First-principles data

r2SCAN run on 4H-SiC, (B_Si + Mg_Si) complex, 4H polytype, charge -1, C1 symmetry, local vibrational mode: the 3rd highest of 3, mostly of atoms other than the defect's B, in a phonon gap (remark: its lab check passed, but had no case like this; the ground state's spin is unsure) finished: wave number within the harmonic approximation = 657 cm-1, mode wavenumber in the harmonic approximation (defect B as B-10 rather than B-11) = 660 cm-1, harmonic frequency with ¹³C replacing one ¹²C atom 1.67 Å from the defect's B = 649 cm-1